{"compound": "Zn2SbTi3O8", "space_group": "R-3m", "method": "DFT-LDA", "density of states within about 0.4 eV of the Fermi level [states/eV per atom]": 0.358}
{"compound": "Cu₃Te₆BrCl₂", "space_group": "P1, triclinic", "system": "in the unit cell of Au₃Te₆BrCl₂", "method": "DFT (PBEsol)", "density of states within about 0.4 eV of the Fermi level [states/eV per atom]": 0.275}